r²SCAN with HSE06 band edges predicts that the point defect Y_{Cd} in CdPdF6 in R-3 (under the most favorable growth conditions for the defect) (remark: further charges may be stable) has a formation energy with Fermi level at valence band top (charge +1) of -1.82 eV and a formation energy with Fermi level at valence band top (charge 0) of 0.51 eV.